Task: estimate the DFT-PBE result for the β-MgPd3(111) surface (slab thickness = 4.5 Å).
Answer: DOS within ~0.2 eV of EF 0.986 states/eV per atom

Task: estimate the DFT (LDA) result for ZrSeTe [No. 156].
Answer: DOS within ~0.2 eV of EF 0.265 states/eV per atom and average vF 4.278 10⁵ m/s

Q: What does rev-vdW-DF2 give for the (110) surface of Ni2SiGe [Pmc21] (8.7 Å film)?
A: The DOS within ~0.2 eV of EF is 0.372 states/eV per atom.

Q: What does DFT (LDA) give for the Ni2InSb(100) surface [No. 31] (slab thickness = 3.8 Å)?
A: The DOS within ~0.2 eV of EF is 1.017 states/eV per atom.

Task: estimate the WC result for the (110) surface of WP (tungsten phosphide) [No. 109] (slab thickness = 4.5 Å).
Answer: DOS within ~0.2 eV of EF 0.621 states/eV per atom

Task: estimate the DFT-PBE result for the alpha-gallium(010) surface (slab thickness = 7.6 Å).
Answer: DOS within ~0.2 eV of EF 0.406 states/eV per atom

Q: What does DFT-PBEsol give for the CoNiSi2(001) surface [No. 4] (slab thickness = 4.4 Å)?
A: The DOS within ~0.2 eV of EF is 0.536 states/eV per atom.

Task: estimate the WC result for the ZnAl(11-20) surface [No. 166] (slab thickness = 7.2 Å) (remark: doubtful: the k-mesh, or the interpolation on it, may be too coarse).
Answer: DOS within ~0.2 eV of EF 0.401 states/eV per atom

Q: What does DFT-PBE give for the Ta2NbN3(10-10) surface [No. 189] (slab thickness = 8.9 Å)?
A: The DOS within ~0.2 eV of EF is 0.524 states/eV per atom.

Task: estimate the rev-vdW-DF2 result for an atomically thin sheet of CdI2-type iron(II) bromide (2L).
Answer: DOS within ~0.2 eV of EF 0.941 states/eV per atom, near-EF spin polarization -100 % and maximum site-projected spin moment 3.452 Bohr magnetons

Q: What does DFT (r2SCAN) give for the WC-type molybdenum mononitride(11-20) surface [No. 187] (slab thickness = 4.3 Å)?
A: The DOS within ~0.2 eV of EF is 0.720 states/eV per atom.

Task: estimate the LDA (VWN) result for the B1 zirconium nitride(110) surface (slab thickness = 8.1 Å).
Answer: DOS within ~0.2 eV of EF 0.542 states/eV per atom

Task: estimate the DFT-PBEsol result for a thin film exposing the (110) face of TaAl (≈12-Å-thick layer, film plane {100} in the underlying cubic frame, outermost Al exchanged for Co).
Answer: DOS within ~0.2 eV of EF 1.059 states/eV per atom

Task: estimate the MS2 result for the L12 AuCu3(111) surface [No. 221] (slab thickness = 6.5 Å) (remark: doubtful: the k-mesh, or the interpolation on it, may be too coarse).
Answer: DOS within ~0.2 eV of EF 0.492 states/eV per atom

Task: estimate the DFT-PBE result for HfZr2N3 [No. 139].
Answer: DOS within ~0.2 eV of EF 0.309 states/eV per atom

Q: What does rVV10 give for ordered Zr0.5Ti0.5N [No. 123]?
A: The DOS within ~0.2 eV of EF is 0.443 states/eV per atom and the average vF is 6.861 10⁵ m/s.